DFT results

| crystal | space group | case | functional | remark | ΔM_tot per vacancy [μ_B] |
|---|---|---|---|---|---|
| monoclinic Sr4Ru4O11 (strontium ruthenium oxide) | Pm, #6 | neutral O vacancy | r2SCAN meta-GGA | - | -0.08 |
| monoclinic YTi5N4 (yttrium titanium nitride) | C2/m, #12 | neutral N vacancy | r2SCAN meta-GGA | - | 0.00 |
| orthorhombic Bi2TiO5 (bismuth titanium oxide) | Cmc2_1, #36 | neutral O vacancy | r2SCAN meta-GGA | - | 0.00 |
| orthorhombic intermetallic YPdZn | Pnma, #62 | neutral Zn vacancy | r2SCAN meta-GGA | - | 0.00 |
| tetragonal YNiRuGe2 (yttrium nickel ruthenium germanide) | I-4m2, #119 | neutral Ru vacancy | r2SCAN meta-GGA | - | 0.00 |
| tetragonal Ba3Fe2O6 (barium iron oxide) | I4/mmm, #139 | neutral Fe vacancy | r2SCAN meta-GGA | - | 2 |
| hexagonal Ba3SrNb2O9 (barium strontium niobium oxide) | P6_3/m, #176 | neutral O vacancy | r2SCAN meta-GGA | - | 0.00 |
| HfMo2O8 | P-31c | neutral Mo vacancy | r²SCAN+U | - | 0.00 |
| monoclinic Lu2ZrO5 (lutetium zirconium oxide) | C2/c, #15 | neutral O vacancy | r2SCAN meta-GGA | - | 0.00 |
| orthorhombic Ba2CdTe3 (barium cadmium telluride) | Pnma, #62 | neutral Cd vacancy | r²SCAN+rVV10 | - | 0.00 |
| orthorhombic Cu9Ta16O48 (copper tantalum oxide) | Fmmm, #69 | neutral O vacancy | r2SCAN meta-GGA | - | -2 |
| Cd3Te2S | P3m1 | neutral Cd vacancy | r²SCAN+rVV10 | - | 0.00 |
| cubic intermetallic Ca3Pt4Cd8 | Fm-3m, #225 | neutral Ca vacancy | r2SCAN meta-GGA | - | 0.00 |
| spinel cadmium iron oxide | Fd-3m, #227 | neutral O vacancy | r²SCAN+U | - | 0.00 |
| orthorhombic CuPtAsSe2 | Cmc2_1, #36 | neutral Cu vacancy | r2SCAN meta-GGA | - | 0.00 |
| rhombohedral magnesium tin nitride | R-3m, #166 | neutral N vacancy | r²SCAN+rVV10 | unsure | 0.00 |
| cubic trisodium trithioarsenite | P2_13, #198 | neutral S vacancy | r2SCAN meta-GGA | - | 0.00 |
| Y5CuTe4 | I4/m | neutral Te vacancy | r2SCAN meta-GGA | - | 0.00 |
| monoclinic Rb2Pb2Se3 (rubidium lead selenide) | C2/c, #15 | neutral Se vacancy | r²SCAN+rVV10 | - | 0.00 |
| cubic intermetallic YRuGa3 | Pm-3m, #221 | neutral Ga vacancy | r2SCAN meta-GGA | - | 0.00 |
| SrZr(BO3)2 | R-3 | neutral B vacancy | r2SCAN meta-GGA | - | 1 |
| monoclinic Ni3In2O8 (nickel indium oxide) | C2/m, #12 | neutral O vacancy | r2SCAN meta-GGA | - | 0.00 |
| orthorhombic intermetallic ScMnPt2 | Pmmm, #47 | neutral Mn vacancy | r2SCAN meta-GGA | - | 4.84 |
| hexagonal intermetallic LaPd6Sn4 | P-6m2, #187 | neutral Sn vacancy | r2SCAN meta-GGA | - | 0.00 |
| tetragonal Zr4InGe7 (zirconium indium germanide) | I-4m2, #119 | neutral Zr vacancy | r2SCAN meta-GGA | - | 0.00 |
| trigonal Pb2Bi2Te5 (lead bismuth telluride) | P-3m1, #164 | neutral Te vacancy | r²SCAN+rVV10 | - | 0.00 |
| chalcopyrite CGSe | - | neutral Se vacancy | r2SCAN meta-GGA | - | 0.00 |
| tetragonal MgZr4N5 (magnesium zirconium nitride) | I4/m, #87 | neutral N vacancy | r2SCAN meta-GGA | - | 0.00 |
| orthorhombic Zr3O3N2 | Cmcm, #63 | neutral N vacancy | r2SCAN meta-GGA | - | 0.00 |
| monoclinic TlSmW2O8 (thallium samarium tungsten oxide) | C2/m, #12 | neutral O vacancy | r2SCAN meta-GGA | 4f moments left out | 0.00 |
| tetragonal ordered Mg0.5Cd0.25Zn0.25S | I-42m, #121 | neutral Cd vacancy | r²SCAN+rVV10 | - | 0.00 |
| monoclinic lithium dysprosium tungstate | P2/c, #13 | neutral O vacancy | r2SCAN meta-GGA | 4f moments left out | 0.00 |